First-principles data

monoclinic HfO2 [P21/c], N on O's site next to interstitial F, charge -1, spin 1/2, on the O site with 3 Hf at a mean 2.08 Å, about C1 symmetry / HSE06 (remark: this charge is never the stable one) / N↑ − N↓ summed over all F atoms: 0.08 electrons / N↑ − N↓ summed over all Hf atoms: 0.01 electrons / N↑ − N↓ summed over all N atoms: 0.80 electrons / N↑ − N↓ summed over all O atoms: 0.11 electrons
alpha-quartz SiO2 [P3_221], defect pair of the F interstitial and the F interstitial, q = -1, S = 1/2, approximately C1 symmetry / DD-PBE0 on HSE06 geometries (remark: this charge is never the stable one; HSE06, which gave the structure, may spread the hole too far) / N↑ − N↓ summed over all F atoms: 0.00 electrons / N↑ − N↓ summed over all O atoms: 1.01 electrons / N↑ − N↓ summed over all Si atoms: -0.01 electrons
Si2N2O [Cmc2_1], defect pair of a F-for-O substitution and a missing N atom, q = -1, S = 1/2, approximately C1 symmetry / DD-PBE0 on HSE06 geometries / N↑ − N↓ summed over all F atoms: 0.02 electrons / N↑ − N↓ summed over all N atoms: 0.20 electrons / N↑ − N↓ summed over all O atoms: 0.04 electrons / N↑ − N↓ summed over all Si atoms: 0.75 electrons
monoclinic Ga2O3, defect pair of a F-for-O substitution and a missing Ga atom, -1 charge state, total spin 1/2, 4-fold coordinated Ga site (mean Ga–O distance 1.84 Å) and 3-fold coordinated O site (mean O–Ga distance 1.91 Å), approximate point group Cs / DD-PBE0 on HSE06 geometries / N↑ − N↓ summed over all F atoms: 0.00 electrons / N↑ − N↓ summed over all Ga atoms: -0.02 electrons / N↑ − N↓ summed over all O atoms: 1.02 electrons
wurtzite GaN, defect pair of the F interstitial and the H interstitial, q = +1, S = 1/2, approximately C1 symmetry / r2SCAN on HSE06 geometries (remark: a lower, rearranged state exists) / N↑ − N↓ summed over all F atoms: 0.09 electrons / N↑ − N↓ summed over all Ga atoms: -0.01 electrons / N↑ − N↓ summed over all H atoms: 0.04 electrons / N↑ − N↓ summed over all N atoms: 0.87 electrons
bixbyite In2O3 [Ia-3], F on O's site next to N on O's site, charge +1, spin 1/2, about C1 symmetry / HSE06 / N↑ − N↓ summed over all F atoms: 0.01 electrons / N↑ − N↓ summed over all In atoms: 0.00 electrons / N↑ − N↓ summed over all N atoms: 0.86 electrons / N↑ − N↓ summed over all O atoms: 0.13 electrons